Computed values

[r2SCAN+rVV10] a free-standing (101) film of 8 cation layers cut from polar orthorhombic (Pca21) HfO2, polar axis c, with 3 × (O replaced by 2 F) on each face per 36 Å² cell (remark: not checked against measurements; it may have no barrier to the lower form; only metastable): average bond distance in metal layer 1 counting from the positively polarised surface = 2.038 Å, average bond distance in metal layer 2 counting from the positively polarised surface = 2.137 Å, average bond distance in metal layer 3 counting from the positively polarised surface = 2.120 Å, average bond distance in metal layer 4 counting from the positively polarised surface = 2.115 Å, average bond distance in metal layer 5 counting from the positively polarised surface = 2.111 Å, average bond distance in metal layer 6 counting from the positively polarised surface = 2.133 Å
[r2SCAN+rVV10] unsupported 6-cation-layer (001) slab cleaved from ferroelectric o-Hf₀.₅Zr₀.₅O₂ (Pca21), polarization along the c axis, alternating Hf/Zr layers, per 26 Å² surface cell: 3 adsorbed H₂O per side, 1 H⁺ moved from the positive to the negative side (remark: not checked against measurements): average bond distance in metal layer 1 counting from the positively polarised surface = 2.136 Å, average bond distance in metal layer 2 counting from the positively polarised surface = 2.141 Å, average bond distance in metal layer 3 counting from the positively polarised surface = 2.140 Å, average bond distance in metal layer 4 counting from the positively polarised surface = 2.140 Å, average bond distance in metal layer 5 counting from the positively polarised surface = 2.141 Å, average bond distance in metal layer 6 counting from the positively polarised surface = 2.136 Å